We ran PBEsol on neutral Se_S (site 1 of 6) in Cd₄Zn₃S₆Se [R3m, #160] (pure-element reservoirs, 42-atom supercell) and found that its formation energy is 0.28 eV. We ran PBEsol on In8Bi7P [Imm2] and found that its energy of mixing from InBi and InP in the P42/mnm structure is 27.45 meV/atom.